Calculated properties

Q: What does r2SCAN+U, with faces that a learned potential relaxed and DFT didn't give for Sr₂MnTiO₆ in Fm-3m?
A: The formation energy of a 5 nm nanoparticle from MLIP-relaxed slabs (no DFT relaxation) is -2.883 eV atom⁻¹.

Q: What does r2SCAN+U, with faces that a learned potential relaxed and DFT didn't give for beta′-MoO3 in P21/c?
A: The formation energy of a 5 nm nanoparticle from MLIP-relaxed slabs (no DFT relaxation) is -1.840 eV atom⁻¹.